Q: What does DFT-PBEsol give for the band of the rock of GeH3 bonded to Ge (mixed with the rock of GeH3 bonded to Si; 2 modes per cell) at the reacting site after the step Ge2H6(g) → GeH3* + GeH3* (at neighbouring atoms of two dimers in one row (bare Si and bare Ge)) on otherwise H-covered Si(001)-2×1 (2.4 nm² cell) (remark: not checked against measurements; the product may have lower forms)?
A: The IR intensity per cell with the field normal to the surface is 0.6 km/mol.